Compound  Symmetry  System  Method  Remark  Result
near-interface V_O in a HfO$_{2}$/SiO$_{2}$/Si(110) heterostructure  -  a-SiO$_{2}$ on the top Si(110) face, 2.5 Å into the SiO$_{2}$ from interface 1, site coordination 2 Si  HSE  one site in one model; one charge is only metastable; not converged with the cell's size; this method missed its lab check  Fermi energy relative to the Si VBM at which charge states +2 and 0 are equally stable -0.33 eV; E$_{CBM}$(Si) − ε(+2/0) 1.45 eV; (+2/0) charge transition level above the a-SiO$_{2}$ VBM 3.30 eV; separation between the amorphous SiO$_{2}$ conduction-band edge and the +2/0 trap level, E$_{C}$ − E$_{t}$ 4.17 eV; (+2/0) charge transition level above the a-HfO$_{2}$ VBM 2.53 eV; separation between the amorphous HfO$_{2}$ conduction-band edge and the +2/0 trap level, E$_{C}$ − E$_{t}$ 3.03 eV
F-Si(100) surface (2×1, 1 F on each dimer atom)  -  etch step (*Si)SiF3 + H2O(g) → *SiH + SiF3(OH)(g) (H2O breaking the last Si-Si back bond; once the site has reacted with 2 F2), in-plane cell area of 1.18 nm²  r2SCAN+rVV10  its k-points omit Γ, so the gap may be too wide  theoretical band gap of the thin slab before the reaction step, including surface states 1.63 eV
Si in place of one W atom in the top plane of the W(110) surface  -  -  RPBE on rescaled rev-vdW-DF2 geometries  the same calculation in rev-vdW-DF2 missed its lab check on pure metals  substitutional energy of Si at the W site (μ_Si and μ_W from the pure solids) -1.09 eV; energy of the impurity at this site relative to the same kind of site 4.4 Å deep (negative means more stable here) -1.60 eV
LiPdIn2  Fm-3m  (001) top surface, current in that plane and perpendicular to [110], single crystal with fully diffuse surfaces  r2SCAN + a Boltzmann size-effect model  not checked against measurements; its bulk resistivity comes from a calculation that missed its lab check  295 K resistivity of a 5 nm-thick film 19.0 μΩ-cm; 295 K resistivity of a 10 nm-thick film 14.6 μΩ-cm; 295 K resistivity of a 20 nm-thick film 12.1 μΩ-cm
TiN(111), with a full layer of O in the places of the next N, and H on one O in three  -  Al atom (bonded to 3 C, and to O of the surface) of intact adsorbed AlEt3, coverage 1.08 per nm²  RPBE ΔSCF on r2SCAN+rVV10 geometries  its lab check passed, but had no case like this; an idealized termination; its calibration, in a metal, may not carry over  Al 2p3/2 XPS peak position on a Fermi-referenced binding-energy scale calibrated with one measured line 72.62 eV
the reactant complex of the gas-phase insertion Si2H6 + SiH2 → Si3H8  -  singlet  ωB97X-D3(BJ)  -  scissile Si–H bond distance 1.61 angstrom; Mayer bond order of the Si–H bond broken in the reaction 0.55; internuclear distance R(Si–Si) of the bond created by the reaction 2.54 angstrom; Si–Si Mayer bond order (bond formed in the reaction) 0.53; separation of the silicon and hydrogen atoms between which the reaction forms a bond 1.77 angstrom; Si–H Mayer BO (bond made in the reaction) 0.39
amorphous InGaZnO4 of low density (5.53 g/cm³)  -  O atom (bonded to 1 In, 1 Ga and 1 Zn; 2.71 Å from the defect) at an O vacancy holding one H (charge +1; as H on metal; the missing O was bonded to 1 Ga and 2 Zn; nearest metals Zn at 2.1 Å, Ga at 2.2 Å, Zn at 2.5 Å, Zn at 3.3 Å and Ga at 3.8 Å)  r²SCAN  not checked against measurements; a learned potential made the glass; includes a lasting rearrangement of the glass; without the cell's charged background, about 0.2 eV higher per unit of positive charge; with the core hole its sign may differ  O 1s BE shift (initial state only) vs. mean O BE of the defect-free film -0.11 eV; initial-state ΔBE(O 1s) vs. the same atom without the defect 0.15 eV
HCl* → Cl* + H* on C-precovered Mo(110) (5.3 C/nm²)  -  A = 1.12 nm²  optB88-vdW//rev-vdW-DF2  the same calculation in rev-vdW-DF2 missed its lab check on clean surfaces' barriers; the surface itself rearranges; the layer rearranges into a lower form than its reference; the layer has a lower arrangement that the search missed; the saddle is mainly another motion than the bond's breaking  E$_{TS}$ − E(separately adsorbed products) 2.64 eV
H-covered Si(001)-2×1  -  reaction AsH3(g) + H* → AsH2* + H2(g) (exchange with a surface group; the two bonds swap partners) at a surface Ge atom next to Si, 2.36 nm² cell  ωB97M-V//r2SCAN+rVV10  not checked against measurements  E$_{a}$ (relative to the adsorbed state) 2.36 eV; energy of the transition state above the separated reactants 2.12 eV; activation energy of the reverse reaction starting from the adsorbed products 2.60 eV; overall activation energy, largest rise from any state to a later one, with desorption included 2.36 eV
monoclinic ZrO2  P21/c  C on O's site next to interstitial H, in its lowest form at each charge  HSE  not checked against measurements  lowest eigenvalue of the elastic dipole tensor in charge state +1, with the Fermi level at the VBM (positive for lattice expansion) -0.3 eV; intermediate principal double-force moment of the defect (elastic dipole, positive = expansive), charge +1, Fermi level at the top of the valence band 5.6 eV; highest elastic dipole principal value for the defect with charge +1, Fermi level at the top of the valence band (expansion positive) 8.8 eV
substitutional Ru at the Al site 2.5 Å below the Al/Sc-terminated Al$_{3}$Sc(111) surface  -  -  rev-vdW-DF2  -  Ru height above the topmost atoms of the clean surface -2.54 angstrom; Δr(Ru) relative to the lattice site 0.06 angstrom; Ru–Sc nearest-neighbour distance 2.78 angstrom; Ru–Al nearest-neighbour distance 2.79 angstrom; q$_{Bader}$(Ru) -1.99 e; max. host atom displacement 0.14 angstrom
MgAl2O4 spinel  Fd-3m  Na on Al's site  DD-RSH-CAM  a charge may not be stable  emission FWHM at room temperature for electron capture in charge state -1 0.85 eV